Computed values

compound; symmetry; system; method; remark; result; experiment
LaInTe2; Amm2; -; DFT (r2SCAN); -; mean electron effective mass 0.14 m_e; -
Hf2ZrNbN4; P3m1; -; DFT-PBEsol; -; formation energy -1.70 eV/atom; -
Y6Co4NiPd; I4/mmm; uniaxial strain ∥ [100]: -2.4%; DFT (r2SCAN); -; "lattice constant c 20.47 Å; density 6.617 g/cm³; mean distance to the nearest neighbour 2.888 Å; shortest distance from Pd to its first shell of neighbours 2.936 Å; longest distance from Pd to its first shell of neighbours 2.993 Å; mean transverse strain 0.661 %"; -
HfZrO4; Pc; -; DFT (LDA); doubtful: it includes the strain energy of another functional's geometry; energy of mixing from HfO2 and ZrO2 in the P21/c structure 0.951 meV/atom; -
Ca3LaPd2Zn4; C2; -; DFT (r2SCAN); -; formation energy -0.49 eV/atom; -
Cd3Zn4Se7; R3m; -; hybrid DFT (HSE06); -; volume 25.6 Å³/atom; -
NaLi2KI4; I-42m; -; DFT-PBEsol; doubtful; hole mass (harmonic mean over directions) 1.699 m_e; -
YAg; Pm-3m; -; BLYP; -; calculated band gap 0.00 eV; band gap 0 eV (B2 (CsCl type), a metal, no gap)
NbCo4Al; F-43m; +0.75% uniaxial strain along [001]; WC; -; density of states within about 0.2 eV of the Fermi level 1.245 states/eV per atom; -
Rh3NiAl4; P4/mmm; -; MACE-MPA-0 (machine-learned potential); -; volume 13.2 Å³/atom; -
Mg2LiInS4; I-42m; -; DFT-PBEsol; without LO-TO splitting; highest zone-center phonon frequency 369 cm-1; -
MgRuO4; Pnc2; +0.8% biaxial strain parallel to (001); DFT-PBEsol; -; volume 10.6 Å³/atom; -